Simulation summary

| crystal | symmetry | observed | theory | shear modulus [GPa] | Young's modulus (Y) [GPa] | negative ratio of transverse to axial strain | volumetric mass density [g/cm3] | inverse volume compressibility [GPa] | universal elastic anisotropy (AU) |
|---|---|---|---|---|---|---|---|---|---|
| RbOs2O6 | Fd-3m | - | r²SCAN | 85.0 | 211 | 0.24 | 7.22 | 137 | 0.08 |
| SrLa₄P₅ | Immm, #71 | - | r2SCAN+rVV10 | 33.8 | 87.4 | 0.29 | 4.74 | 69.8 | 0.87 |
| Sr₂CaMoO₆ | C2/m, #12 | - | r²SCAN | 52.6 | 138 | 0.32 | 4.89 | 124 | 0.84 |
| Ba₃ScMo₂O₉ | Cm, #8 | - | r2SCAN+U | 95.2 | 238 | 0.25 | 6.39 | 157 | 0.02 |
| KNaZnO2 | C2/c | - | r²SCAN | 16.9 | 46.4 | 0.37 | 3.55 | 59.7 | 7.5 |
| Mn₄Co₃Rh | I4/mmm, #139 | - | r²SCAN | 102 | 261 | 0.28 | 8.56 | 195 | 0.39 |
| U₃Pd₃Sb₄ | I4̄3d, #220 | - | r²SCAN | 44.6 | 116 | 0.30 | 10.8 | 94.7 | 0.01 |
| CoPt₂Te₆ | P3̄1m, #162 | - | r2SCAN+rVV10 | 35.7 | 88.7 | 0.24 | 9.28 | 48.1 | 2.0 |
| VMnAs | P4/nmm, #129 | - | r²SCAN | 47.4 | 125 | 0.31 | 6.70 | 110 | 4.6 |
| BaN2 | C2/c | - | r²SCAN | 29.3 | 75.0 | 0.28 | 4.93 | 56.0 | 2.4 |
| La₉Ni₅O₁₉ | Fmm2, #42 | - | r2SCAN+U | 60.3 | 157 | 0.30 | 6.51 | 132 | 0.25 |
| YMgScSe₄ | Imma, #74 | - | r2SCAN+rVV10 | 21.8 | 58.4 | 0.34 | 4.29 | 60.7 | 0.72 |
| MoPt₂Si₃ | Pmc2₁, #26 | - | r²SCAN | 103 | 265 | 0.29 | 10.7 | 208 | 0.39 |
| Hf₆C₅O | C2/m, #12 | - | r²SCAN | 191 | 454 | 0.19 | 12.8 | 242 | 0.01 |
| YHf2N3 | P-3m1 | - | r²SCAN | 170 | 412 | 0.21 | 10.9 | 241 | 0.12 |
| R-MnO₂ | - | density = 4.87 g/cm³ (ramsdellite, X-ray density); MnO2 (phase not stated): bulk modulus = 340 GPa (polycrystal, adiabatic, Birch-Murnaghan fit, initial density 4.31 g/cm3, shock-wave Hugoniot) | r2SCAN+U | 83.5 | 211 | 0.26 | 4.83 | 127 | 2.5 |
| Li2Ca2Ta3O10 | I4/mmm | - | r²SCAN | 75.5 | 190 | 0.26 | 6.48 | 114 | 0.87 |
| FeBr₃ | R3̄, #148 | density = 4.5 g/cm³ (hexagonal) | r2SCAN+U+rVV10 | 11.1 | 27.7 | 0.25 | 4.47 | 17.2 | 2.0 |
| C₉H₁₃CuIN₉S₃ | P1̄, #2 | - | r2SCAN+rVV10 | 5.0 | 13.3 | 0.32 | 2.13 | 12.1 | 1.8 |
| C₁₅H₁₀AgN₅O₄ | P2₁, #4 | - | r2SCAN+rVV10 | 5.2 | 14.2 | 0.36 | 1.97 | 16.0 | 1.5 |
| BaEr₂Te₄ | Pnma, #62 | - | r2SCAN+rVV10 | 24.3 | 62.0 | 0.27 | 6.75 | 45.8 | 0.11 |
| V₃Pd₂Pt₃ | Immm, #71 | - | r²SCAN | 94.6 | 245 | 0.29 | 13.5 | 197 | 0.68 |
| SrCuInP2 | C2/m | - | r²SCAN | 18.0 | 47.8 | 0.32 | 4.50 | 41.4 | 3.2 |
| Ru4Al3Si | R-3m | - | r²SCAN | 125 | 320 | 0.28 | 8.22 | 238 | 0.02 |